DFT results

| crystal | symmetry | theory | result |
|---|---|---|---|
| Ca2FeGe3Pt4 | P-4m2 | DFT-r2SCAN | field gradient Vzz (Ca) 1.12 ×10²¹ V/m²; field gradient's asymmetry (Ca) 0.61; quadrupole coupling size (Ca) 1.10 MHz; highest NQR line (Ca) 0.226 MHz; field gradient Vzz (Fe) -2.97 ×10²¹ V/m²; field gradient's asymmetry (Fe) 0.00 |
| Ba2La2Bi2P | I4/mmm | r2SCAN+rVV10 | states at Fermi level with spin-orbit coupling 0.65 per eV per atom |
| Ge2In3PdSr3 | P-62m | DFT-r2SCAN | electrons per atom (filled shells, Ge 4s) 1.5; band centre from the Fermi level (filled shells, Ge 4s) -7.96 eV; electrons per atom (filled shells, Ge 4p) 3.5; band centre from the Fermi level (filled shells, Ge 4p) -1.70 eV |
| C2In3Y9 | P-3m1 | DFT-r2SCAN | unscreened plasma energy of free electrons 1.95 eV; least unscreened plasma energy over polarisations 1.51 eV; lowest plasmon 13.15 eV; sunlight absorbed by an opaque piece 53 %; daylight through a 10 nm film 31 %; width of hyperbolic range 0.00 eV |